crystal; space group; case; functional; remark; result
rutile SnO2; P42/mnm; interstitial Sn; DFT-HSE06; further charges may be stable; transition level below conduction band (+1/0) 0.03 eV
ScZrNi4Al2; P-6m2; (10-10) surface, ending in ScNi2 over ZrNi2; DFT-r2SCAN; -; work function 3.83 eV
tetragonal Cu4TiSe4 (101); I-42m; a half layer of Cu termination above Se, Cu, Se and CuTi, from the bulk band edges; DFT-HSE06; -; ionization energy 5.31 eV
CaCo(CO3)2; R-3; (10-14) surface, ending in O over O and C; r2SCAN+U; -; "filled surface states above valence top 0.13 eV; tensile surface stress averaged over directions 1.3 N/m"
hexagonal CdS (21-30); P63mc; a half layer of CdS termination above CdS; r2SCAN+rVV10; -; "filled surface states above valence top 0.22 eV; tensile surface stress averaged over directions 0.1 N/m"
SrS2; I4/mcm; As on S's site; r2SCAN with HSE06 band edges; -; "zero phonon line (electron capture at charge 0) 1.55 eV; relaxation energy (electron capture at charge 0) 0.41 eV; mean phonon energy (electron capture at charge 0) 29 meV; lower bound on the Huang Rhys factor (electron capture at charge 0) 14.1; classical barrier to nonradiative capture (electron capture at charge 0) 0.79 eV; emission peak if radiative (electron capture at charge 0) 1.14 eV"
triclinic Y6PdBr10; P-1; S-on-Br substitution, site 2i at 0.45 0.82 0.09, in the growth that favours it most; r2SCAN+rVV10 with HSE06 band edges; further charges may be stable; formation energy with Fermi level in mid gap 0.58 eV
rhombohedral B6O (10-11); R-3m; O termination above 2 B, from the bulk band edges; DFT-HSE06; -; electron affinity 3.84 eV
orthorhombic Ca5Al2P6; Pbam; vacant P site, site 4h at 0.01 0.41 0.5; r2SCAN with HSE06 band edges; further charges may be stable; "zero phonon line (hole capture at charge 0) 0.66 eV; relaxation energy (hole capture at charge 0) 0.46 eV"
wurtzite AlN; P63mc; Y on Al's site next to Zr on Al's site; DFT-r2SCAN; -; lowest energy found relative to the nearest pair (charge +1, 4.37 Å apart) -0.01 eV
wurtzite BeO; -; interstitial Cu diffusion, net charge 0, unpaired electrons: 1; RPA+ on HSE06's orbitals; "The program warned of lost_moment; this method missed its lab check"; migration barrier (within the (0 0 1) plane) 0.74 eV
monoclinic InTaO4; -; Cr-on-Ta substitution; r2SCAN with HSE06 band edges; further charges may be stable; "unpaired electrons (charge +1) 0.00; unpaired electrons (charge 0) 1; unpaired electrons (charge -1) 2; unpaired electrons (charge -2) 3"